Calculated properties

[r2SCAN] barium calcium silver phosphide (BaCaAg2P2) in P-3m1, #164: highest LO frequency of the IR-active modes = 274 cm^-1
[r2SCAN and HSE06] Sr2Cu(SeO3)3 in P-1: highest LO frequency of the IR-active modes = 841 cm^-1
[r2SCAN+U and PBEsol+U] SrNi2Fe(PO4)3 in Imma: highest LO frequency of the IR-active modes = 1173 cm^-1
[r2SCAN] rubidium lithium sulfide (RbLiS) in P4/nmm, #129: highest LO frequency of the IR-active modes = 424 cm^-1
[r2SCAN and r2SCAN+rVV10] Ag2Al2Se3Te in C2, #5: highest LO frequency of the IR-active modes = 382 cm^-1
[r2SCAN+U+rVV10 and HSE06] MnTa2F12 in P-1: highest LO frequency of the IR-active modes = 738 cm^-1
[r2SCAN and PBEsol+U] CeCuS2 in P21/c: highest LO frequency of the IR-active modes = 307 cm^-1
[r2SCAN and r2SCAN+rVV10] Ge3Se4Sr in Pm, #6: highest LO frequency of the IR-active modes = 254 cm^-1
[PBEsol+U] eskolaite (chromia): highest LO frequency of the IR-active modes = 710 cm^-1
[r2SCAN] titanium orthosilicate in F-43m, #216 (remark: has imaginary modes): highest LO frequency of the IR-active modes = 1138 cm^-1
[r2SCAN+U and HSE06] olivine-type CaGeMnO4: highest LO frequency of the IR-active modes = 814 cm^-1
[r2SCAN and HSE06] MgMnN2 in R-3m: highest LO frequency of the IR-active modes = 717 cm^-1
[r2SCAN] silver magnesium gallium fluoride (AgMgGaF6) in P-31c, #163: highest LO frequency of the IR-active modes = 563 cm^-1
[r2SCAN] Ag3P2S8Y in C2/c, #15: highest LO frequency of the IR-active modes = 585 cm^-1
[r2SCAN and HSE06] Ba2Cu(PO4)2 in C2/m: highest LO frequency of the IR-active modes = 1155 cm^-1
[r2SCAN+U and HSE06] scandium aluminum molybdenum oxide (Sc2AlMoO6) in R3, #146: highest LO frequency of the IR-active modes = 749 cm^-1
[r2SCAN and r2SCAN+rVV10] Se5Te in C2, #5: highest LO frequency of the IR-active modes = 231 cm^-1
[r2SCAN] Rb2KYF6 in P21/c: highest LO frequency of the IR-active modes = 461 cm^-1
[r2SCAN and r2SCAN+rVV10] rhombohedral Bi2Se3 in R-3m: highest LO frequency of the IR-active modes = 180 cm^-1
[r2SCAN] strontium niobium tungsten nitride (Sr2NbWN5) in Cmc21, #36: highest LO frequency of the IR-active modes = 951 cm^-1
[r2SCAN and HSE06] KIrF6 in R-3: highest LO frequency of the IR-active modes = 678 cm^-1
[r2SCAN and r2SCAN+rVV10] silver indium aluminum telluride (AgInAl4Te8) in C2, #5: highest LO frequency of the IR-active modes = 354 cm^-1
[r2SCAN] sodium platinum selenide (NaPt2Se3) in P63mc, #186: highest LO frequency of the IR-active modes = 229 cm^-1
[r2SCAN] Cu2HfSTe2 in C2/m, #12: highest LO frequency of the IR-active modes = 307 cm^-1